Computed values

trigonal MgHg$_{5}$Se$_{4}$Te$_{2}$ (space group P31m) / PET-OMat-S+D3(BJ) (machine-learned potential) / stiffness matrix element C44 9.66 GPa / VRH Poisson's ratio 0.379 / isotropic aggregate V$_{P}$ 2.874 km s⁻¹ / transverse acoustic velocity v$_{T}$ in polycrystalline form 1.268 km s⁻¹ / Debye temperature from elastic constants 136.1 K